Calculated properties

When Sc2InAlN4 (space group C2/m) (-0.8% uniaxial strain along [100]) is calculated with r2SCAN, the calculated Eg^dir is 2.260 eV. When intermetallic Mg₂PtAg (space group Cmmm) is calculated with PET-MAD-S 1.6 (machine-learned potential) (remark: without LO-TO splitting), the ω_max(Γ) is 285 1/cm. When barium magnesium sulfide (BaMg₂S₃) (space group Immm) is calculated with PET-OMAD-S (machine-learned potential) (remark: without LO-TO splitting), the ω_max(Γ) is 343 1/cm. We ran HSE06 on Ge₃O₉SiSn (space group C2) and found that its directionally averaged hole effective mass (harmonic mean) is 2.518 m₀ and its highest phonon frequency at q = 0 for the cell used in the calculation is 969.6 1/cm.